Calculated properties

* the gas-phase reaction CH3NHCH2CH2N(CH3)CH3 → CH3N(CH2)CH3 + CH3NHCH2: ωB97M(2)//PBE0-D3(BJ) (remark: not checked against measurements) reaction enthalpy at 298 K 303.8 kJ/mol
* the gas-phase reaction CH2CHCHO → CH2CHCO + H: r2SCAN+rVV10//PBE0-D3(BJ) reaction enthalpy at 298 K 342.3 kJ/mol
* the gas-phase reaction MoF4 → MoF3 + F: optB88-vdW//PBE0-D3(BJ) reaction enthalpy at 298 K 474.9 kJ/mol
* gas-phase reaction SiH3(NHEt) → SiH3(NH2) + C2H4: CCSD(T)//PBE0-D3(BJ) (remark: not checked against measurements) reaction enthalpy at 298 K 61.9 kJ/mol